TPSS predicts that Ti2Ni3Cu3 intermetallic (space group R32) (remark: doubtful: it includes the strain energy of another functional's geometry) has a formation energy of -0.25 eV per atom.
RPA@r2SCAN predicts that calcium manganese molybdenum oxide (Ca2MnMoO6) (space group I4/m) (remark: doubtful: it includes the strain energy of another functional's geometry) has a formation energy of -2.51 eV per atom.
r²SCAN predicts that Al6N3P2As (space group Pmm2) has a volume of 12.4 Å³ per atom.
DFT-LDA gives indium selenide bromide (InSeBr) (space group P63mc) a formation energy of -0.79 eV per atom.
GGA-PBEsol predicts that tin dioxide (SnO2) (space group I4/m) ([100], [001] shear strain component = +3.38%) has an energy relative to the unstrained cell of 3.113 meV/atom and a shear stress of 1.931 GPa.
evGW@r2SCAN gives CdMgSeTe (space group P3m1) a calculated smallest direct gap of 2.534 eV.
GGA-PBEsol gives FeNiAu2 intermetallic (space group P4mm) a calculated band gap of 0.00 eV.
r²SCAN gives HgPb5SeTe5 (space group P3m1) a hole mass (harmonic mean over directions) of 1.260 m_e.
PET-OMAD-S (machine-learned potential) gives scandium hafnium titanium carbide (ScHf2TiC4) (space group P2/m) a volume of 11.7 Å³ per atom.
DFT-LDA predicts that SbH4Br (space group P4/nmm) (remark: doubtful) has an electron effective mass of 0.31 electron masses.
PBEsol0 predicts that lead tin sulfide (Pb2SnS3) (space group Amm2) has a calculated smallest direct gap of 1.647 eV.
AM05 predicts that Sc2AsSb (space group P63/mmc) has a volume of 22.2 Å³ per atom.